{"compound": "InGaZnO4", "space_group": "P2/m", "system": "Sn on Ga's site next to a vacancy of O, with its cations ordered, on the O site with 2 Ga + 2 Zn neighbours at a mean 1.99 Å, net spin 0 μB at charge +3 and 1 μB at charge +2, in a metastable form at charge +3", "method": "DD-r2SCAN", "remark": "one charge is never the lowest (negative U); the pair isn't bound at some charges; from an extrapolated curve; such barriers missed their lab check, and real ones can be far lower", "classical electron capture barrier at charge +3 from the configuration coordinate diagram [eV]": 0.20}
{"compound": "β-Si3N4", "space_group": "P63/m", "system": "B on Si's site next to interstitial H, net spin 1 μB at charge -1 and 0 μB at charge -2, in a metastable form at charge -2", "method": "HSE06", "remark": "one charge is never the lowest (negative U); it has rearranged away from the named sites; the pair isn't bound at some charges; one vibration describes it poorly; from an extrapolated curve; such barriers missed their lab check, and real ones can be far lower", "classical barrier for hole capture at charge state -2 (configuration-coordinate diagram) [eV]": 0.62}
{"compound": "4H-SiC", "system": "Si vacancy, at a cubic (k) Si lattice site, total spin moment 2 μB in the -2 charge state and 1 μB in the -3 charge state", "method": "DD-r2SCAN", "remark": "from an extrapolated curve; such barriers missed their lab check, and real ones can be far lower", "classical electron capture barrier at charge -2 from the configuration coordinate diagram [eV]": 0.06}
{"compound": "Si", "system": "complex of an O interstitial and a monovacancy, N↑ − N↓ equivalent to 0 μB at q = 0 and 1 μB at q = -1", "method": "DD-r2SCAN", "remark": "such barriers missed their lab check, and real ones can be far lower", "classical electron capture barrier at charge 0 from the configuration coordinate diagram [eV]": 0.06, "activation barrier for capture of an electron at charge 0, Marcus model [eV]": 0.08, "E_b (Marcus), hole capture, q = -1 [eV]": 0.84}
{"compound": "alpha-quartz SiO2", "space_group": "P3221", "system": "interstitial C, net spin 0 μB at charge +2 and 1 μB at charge +1", "method": "DD-r2SCAN", "remark": "the same atoms are lower as another defect; one charge is never the lowest (negative U); the carrier changes its orbital on the way; one vibration describes it poorly; such barriers missed their lab check, and real ones can be far lower", "classical barrier for hole capture at charge state +1 (configuration-coordinate diagram) [eV]": 0.00, "E_b (Marcus), hole capture, q = +1 [eV]": 0.09}
{"compound": "monoclinic HfO2", "system": "La on the Hf site, N↑ − N↓ equivalent to 2 μB at q = +1 and 1 μB at q = 0", "method": "HISS", "remark": "the same atoms are lower as another defect; the host also self-traps holes; from an extrapolated curve; such barriers missed their lab check, and real ones can be far lower", "classical barrier for hole capture at charge state 0 (configuration-coordinate diagram) [eV]": 0.06, "E_b (Marcus), hole capture, q = 0 [eV]": 0.07}
{"compound": "GaN", "system": "Re on the Ga site, N↑ − N↓ equivalent to 1 μB at q = +3 and 2 μB at q = +2", "method": "r2SCAN", "remark": "such barriers missed their lab check, and real ones can be far lower", "classical electron capture barrier at charge +3 from the configuration coordinate diagram [eV]": 1.47, "activation barrier for capture of an electron at charge +3, Marcus model [eV]": 1.46, "classical barrier for hole capture at charge state +2 (configuration-coordinate diagram) [eV]": 0.11, "E_b (Marcus), hole capture, q = +2 [eV]": 0.11}
{"compound": "beta-Ga2O3", "space_group": "C2/m", "system": "complex of a H interstitial and an O vacancy, 3-fold Ga-coordinated O site, mean distance 1.91 Å, total magnetic moment 1 μB for q = +2 and 0 μB for q = +1, metastable configuration for q = +1", "method": "HISS", "remark": "one charge is never the lowest (negative U); the pair isn't bound at some charges; the host also self-traps holes; such barriers missed their lab check, and real ones can be far lower", "classical barrier for hole capture at charge state +1 (configuration-coordinate diagram) [eV]": 0.43, "E_b (Marcus), hole capture, q = +1 [eV]": 0.42}
{"compound": "monoclinic ZrO2", "space_group": "P21/c", "system": "interstitial H, net spin 1 μB at charge 0 and 0 μB at charge -1, in a metastable form at charge 0", "method": "r2SCAN", "remark": "one charge is never the lowest (negative U); the host also self-traps holes; from an extrapolated curve; such barriers missed their lab check, and real ones can be far lower", "classical barrier for hole capture at charge state -1 (configuration-coordinate diagram) [eV]": 0.07}
{"compound": "α-Al2O3", "space_group": "R-3c", "system": "Rh on Al's site, net spin 0 μB at charge 0 and 1 μB at charge -1", "method": "r2SCAN", "remark": "from an extrapolated curve; such barriers missed their lab check, and real ones can be far lower", "classical electron capture barrier at charge 0 from the configuration coordinate diagram [eV]": 0.19}